Computed values

[rev-vdW-DF2] B at a subsurface interstitial site of Nb(110), B areal density 1.6 nm⁻², energetically preferred site in the top 2.15 Å of the solid: vibrational frequency of B in the fixed host (lowest of three modes) = 525 cm⁻¹, vibrational frequency of B in the fixed host (middle of three modes) = 533 cm⁻¹, vibrational frequency of B in the fixed host (highest of three modes) = 716 cm⁻¹
[PBEsol on HSE06 geometries] wurtzite aluminium nitride in No. 186, magnesium–carbon complex (MgAl–CN), charge +1, spin 1/2, about C1 symmetry, nucleus: Al with 3 N at 1.85 to 1.90 Å and 1 C at 2.25 Å, 2.25 Å from the atom with the most spin (remark: this charge is never the stable one): quadrupole coupling eQVzz/h of ²⁷Al = 13.6 MHz, net spin on the atom (in its Voronoi cell) = 0.040 electrons
[HISS + one-dimensional multiphonon theory with HSE06 coupling] monoclinic gallia, hydrogen–carbon complex (H_i–C_O), 3-coordinate O site, mean O–Ga bond length 1.91 Å, spin-only moments 1 μB (charge +2) and 0 μB (charge +1), charge +1 in a higher-lying local minimum (remark: it has rearranged away from the named sites; one charge is never the lowest (negative U); the host also self-traps holes; the repulsion is overstated; depends on where the coupling is taken; such values missed their lab check badly, and real capture can be far faster): direct multiphonon capture cross-section at 300 K (hole capture at charge +1) = 3.5e-21 cm²
[r²SCAN+rVV10] antiparallel bilayer of Bi2SeTe2 with its upper layer shifted 5/12 of the cell's long diagonal from AbCaB BaCbA stacking, sites lettered from the bottom, anions in capitals, AbCaB CbAcB is at 1/3 (remark: not checked against measurements): energy relative to AbCaB CbAcB stacking = 14.73 meV per unit cell, interlayer spacing between the facing atomic planes = 3.266 Å, electrostatic potential step (vacuum above minus below) = 24.4 mV
[rev-vdW-DF2] H2/RhAl(110) adsorption system (Al/Rh-terminated, 8.9 CH3/nm² preadsorbed), periodic surface cell of 1.01 square nanometres: net Bader charge on the adsorbate = 0.00 e, work function change on adsorption = 0.00 eV, highest harmonic wavenumber of the adsorbate = 4276 cm-1
[PBE0-D3(BJ)//ωB97X-D3(BJ)] gaseous Rh(CH3N(CH3)NH)Cl2: energy of the triplet relative to the singlet = 15.4 kJ/mol
[PBEsol] single Ag adatom at an A step (with a square microfacet) of Pt(111) (remark: the same calculation in r2SCAN+rVV10 missed its lab check on metal adatoms): adsorption energy at the step's foot, from the free atom (negative if bound) = -3.522 eV
[ωB97M-V/SMD//B3LYP-D4] transition state of the first step in aqueous-phase Si-O cleavage of the SiO2 model compound Si(OSiH3)F2-OSiH3 by H2O, 6 further explicit waters, in pure water, associative path; at this point: Si-O forms: Si-O Wiberg bond order (bond to the leaving group) = 0.74, intrinsic atomic orbital charge on the central Si = 2.01 e, intrinsic atomic orbital charge on the leaving O = -1.02 e, Si-O Wiberg bond order (forming bond) = 0.22
[optB88-vdW on rev-vdW-DF2 geometries] bare Re(0001), ordered monolayer of the carboxylic acid C5H10O2 (R-COOH → RCOO* + ½ H2, R = butyl) (remark: this kind of calculation missed its lab check): packing density with the lowest energy per molecule (out of 3.81, 4.36 and 5.08) = 4.36 molecules/nm²
[r²SCAN+rVV10//rev-vdW-DF2] Zn(C2H5)2* → Zn(C2H5)* + C2H5* on molybdenum(110) with a preadsorbed acac layer of 2.3 acac per nm², 1.75 nm² cell, acac: acetylacetonate (remark: the same calculation in rev-vdW-DF2 missed its lab check on clean surfaces' barriers; the layer has a lower arrangement that the search missed): energy of the transition state relative to the gas-phase reactant = -1.30 eV
[optB88-vdW//rev-vdW-DF2] dissociation of adsorbed cyclo[CH(CH3)CH2CH2CH2CH2] into cyclo[C(CH3)CH2CH2CH2CH2]* and H* on Rh(100) (remark: not checked against measurements): reaction energy (each species adsorbed separately) = 0.07 eV
[HSE06] monoclinic ZrO2 in P21/c, Cl on O's site next to Si on Zr's site, charge 0, spin 1/2, on the O site with 3 Zr at a mean 2.09 Å, about C1 symmetry, nucleus: Si with 5 O at 1.72 to 1.86 Å and 1 Cl at 2.35 Å, part of the defect, 4.67 Å from the atom with the most spin (remark: this charge is never the stable one): net spin on the atom (in its Voronoi cell) = 0.000 electrons
[HSE06 on r²SCAN geometries] germanium in No. 227, interstitial palladium atom at a 90° Shockley partial dislocation, Burgers vector 1/6⟨112⟩, line along ⟨110⟩, glide plane (111), core structure: glide set, with the double-period reconstruction, one defect per 16.1 Å of line (remark: not checked against measurements; an electronic state is unsure): most stable charge state (at the core, Fermi level at mid-gap) = 0.00 e, most stable charge state (in the bulk, Fermi level at mid-gap) = 0.00 e
[r²SCAN+rVV10//rev-vdW-DF2] reaction AlH(CH3)2* → AlH(CH3)* + CH3* on Al-terminated Al3Ta(110) whose surface already holds 3.6 N(CH3)2 per nm², periodic surface cell of 1.4 square nanometres (remark: the same calculation in rev-vdW-DF2 missed its lab check on clean surfaces' barriers; the layer rearranges into a higher form than its reference, and a lower one may exist; any barrier to entering the layer is left out; only an estimate, as no saddle converged): energy of the transition state relative to the gas-phase reactant = -1.09 eV
[r²SCAN+rVV10] polar Pca2₁ ZrO2 with cation-site fractions of 3.12% Sr and 6.25% Nb, stress-free, single Zr29Nb2SrO64 special quasirandom structure, lowest-barrier path found without constraints for polarization reversal in 32 formula units: volume per cation site (at the transition state) = 34.19 Å³, theoretical band gap (at the transition state) = 3.7 eV
[PBEsol] ScAl2 in No. 227, anti-site disordering, S_LRO = 0.01, versus 1 for the ordered crystal and 0 for random site occupancy (remark: the lattice partly rebuilt itself on relaxing; a cell changed shape, which a film might not allow): shortest distance from Sc to the nearest Sc = 2.86 Å, shortest distance from Sc to the nearest Al = 2.67 Å, shortest distance from Al to the nearest Al = 2.51 Å
[r²SCAN+rVV10] O vacancy near the interface of SiO2 on relaxed Si0.5Ge0.5(001), 0.1 Å into the Si0.5Ge0.5 from interface 1, total charge 0, reaction: Si-Si + H2 → Si-H + H-Si (remark: one path at one site in one model; the reactants have a lower arrangement; not checked against measurements): energy of the initial state relative to the neutral site alone and H2 in the gas = 0.66 eV
[ωB97M-V/SMD//B3LYP-D4] the aqueous cleavage of the Si-N bond of Si(NHSiH3)3-NH2 (a cluster model of silicon nitride) by water (helped by H2PO4⁻), 3 further explicit waters, etchant at 1 mol/L, associative path (remark: this method missed its lab check; another of the molecules may react from a side branch more easily; ωB97M-V's Si-N barriers are far below those from measured etch rates): gas-phase electronic part of the Gibbs energy barrier at 25 °C = -53.7 kJ/mol, continuum solvation part of the Gibbs energy barrier at 25 °C = 33.1 kJ/mol, zero-point part of the Gibbs energy barrier at 25 °C = 8.1 kJ/mol, entropic (-TΔS) part of the Gibbs energy barrier at 25 °C = 63.1 kJ/mol
[PBEsol on r²SCAN+rVV10 geometries] wurtzite Al0.67Sc0.33N(0001) capacitor with Ru(0001) electrodes under short-circuit boundary conditions, 8 cation planes thick, ordered alloy with zigzag chains of the rarer cation, hcp Ru strained to fit the film, abrupt single-domain model, with 1/3 N removed for each outermost cation at its top interface, at the top electrode (remark: the same calculation in r2SCAN+rVV10 missed its lab check; includes any change in the interface's bonding): change in the electron barrier on polarization switching (pointing away from the electrode minus toward it) = 0.44 eV
[PBEsol on r²SCAN geometries] Ti5Si3 in P63/mcm, dissolved Ge, rich limits set by the pure elements or spontaneous vacancies, ignoring other compounds (remark: the same calculation in r2SCAN missed its lab check; this route is in doubt): equilibrium activation energy of diffusion by Ti vacancies, from its most stable site (Ti-rich) = 9.13 eV, equilibrium activation energy of diffusion by Ti vacancies, from its most stable site (Si-rich) = 4.74 eV
[optB88-vdW on rev-vdW-DF2 geometries] clean tetragonal W2N(001) with the β-Mo2N structure, ordered monolayer of the carboxylic acid C5H10O2 (R-COOH → RCOO* + ½ H2, R = butyl) (remark: not checked against measurements; the uncoated surface has a lower, rebuilt form; a small difference, which magnifies errors): reaction energy per added molecule (on going from 3.64 to 5.46 per nm², negative if favourable) = -3.3 eV
[ωB97M-V//r²SCAN+rVV10] (111) BaF2 surface, reaction BaH* + F* + H2(g) → BaH2* + HF(g) at a top Ba atom (originally bonded to 7 F), in-plane supercell area: 1.48 nm2 (remark: not checked against measurements): reaction energy of the ligand's uptake = 2.40 eV
[optB88-vdW//rev-vdW-DF2] IrCl3/IrSi(011) (b < a < c setting, Si-terminated) with 7.6 Cl/nm² preadsorbed, periodic surface cell of 1.57 square nanometres (remark: the same calculation in rev-vdW-DF2 missed its lab check on clean surfaces; the layer rearranges into a higher form than its reference, and a lower one may exist; an adsorbed state may be short-lived): adsorption energy (negative if bound) = -2.68 eV
[PBE0-D3(BJ)/SMD//B3LYP-D4] aqueous-phase Si–N bond cleavage by H2O, aided by NH3, in the SiO_xN_y model cluster Si(OSiH3)2(NH2)-NHSiH3, with 3 extra explicit water molecules and 1 M etchant, via an associative route (remark: this method missed its lab check; in ωB97M-V/SMD it lies below a neighboring minimum, so is no barrier from that side): Gibbs energy of the third transition state relative to the separated reactants (H transfer, 25 °C) = 4.8 kJ/mol